Simulation summary

| Formula | Space group | Method | Formation energy [eV per atom] | lab value |
|---|---|---|---|---|
| orthorhombic AlCuSSe | Pmc2$_{1}$, #26 | r2SCAN+rVV10 | -0.8 | - |
| orthorhombic LiMgPd | Pbam, #55 | r2SCAN | -0.5 | - |
| tetragonal HfNi$_{2}$Sb$_{2}$Tb | P$\bar{4}$m2, #115 | r2SCAN | -0.8 | - |
| cubic tantalum oxynitride (TaON) | P2$_{1}$3, #198 | r2SCAN | -1.8 | - |
| TlTiSbO6 | P312 | r2SCAN | -1.9 | - |
| cubic sodium hexafluoroantimonate(V) (NaSbF$_{6}$) | Fm$\bar{3}$m, #225 | r2SCAN | -2.7 | formation enthalpy -2060 kJ/mol (298 K) |
| cubic gold (Au) | Fm$\bar{3}$m, #225 | PBE | 0.0 | - |
| YHCl | R-3m | vdW-DF-cx | -1.6 | - |
| cubic Rh$_{8}$Th$_{3}$Y$_{5}$ | Pm$\bar{3}$m, #221 | r2SCAN+rVV10 | -0.8 | - |
| tetragonal Cs$_{2}$O$_{6}$Zn$_{5}$ | P$\bar{4}$m2, #115 | r2SCAN+rVV10 | -1.5 | - |
| Sr3Ge2O7 | I4/mmm | r2SCAN | -2.6 | - |
| AcThB2C2 | P2/m | r2SCAN | -0.4 | - |
| rhombohedral Cl$_{6}$HgSn | R$\bar{3}$, #148 | r2SCAN+rVV10 | -1.0 | - |
| monoclinic F$_{4}$PdRb$_{2}$ | C2/m, #12 | r2SCAN+rVV10 | -2.4 | - |
| orthorhombic Al$_{2}$Ba$_{3}$Ge$_{2}$ | Immm, #71 | r2SCAN | -0.6 | - |
| hexagonal AlNdNi | P$\bar{6}$2m, #189 | PBEsol | -0.5 | - |
| ThPt5 | P6/mmm | r2SCAN+rVV10 | -0.8 | - |
| KYSiS4 | P21 | r2SCAN | -1.6 | - |
| monoclinic Cu$_{2}$O$_{4}$SiZn | C2/c, #15 | r2SCAN | -1.6 | - |
| orthorhombic InRuY | Pnma, #62 | r2SCAN | -0.4 | - |
| orthorhombic Al$_{6}$LaSr | Amm2, #38 | r2SCAN | -0.4 | - |
| fluorite-type copper dialuminide | Fm$\bar{3}$m, #225 | r2SCAN | -0.2 | CuAl2 (I4/mcm): formation enthalpy -9.75 kcal/mol (298 K) |
| LaRhGe3 | I4mm | r2SCAN | -0.8 | - |
| cubic ordered Cs$_{0.5}$Na$_{0.5}$ | Fd$\bar{3}$m, #227 | r2SCAN+rVV10 | 0.0 | - |
| tetragonal Au$_{4}$CsSn$_{3}$ | P4/mmm, #123 | PBE | -0.2 | - |
| cubic zirconium dioxide | - | r2SCAN+rVV10 | -3.8 | ZrO2 (baddeleyite, P21/c): formation enthalpy -1097.5 kJ/mol, or -3.7915 eV/atom (298.15 K) |
| TmScS3 | R-3 | r2SCAN | -2.3 | - |
| orthorhombic Cu$_{2}$MoNbTi$_{2}$ | Pmma, #51 | r2SCAN | -0.1 | - |
| orthorhombic BaNi$_{2}$Si$_{2}$ | Cmcm, #63 | r2SCAN+rVV10 | -0.6 | - |
| tetragonal CsRu$_{2}$Sc$_{4}$Te$_{2}$ | P4/mmm, #123 | PBE | -0.9 | - |
| tetragonal BaGe$_{2}$Pd$_{2}$ | I4/mmm, #139 | r2SCAN | -0.7 | - |
| Pd3Te2 | Cmcm | r2SCAN | -0.3 | - |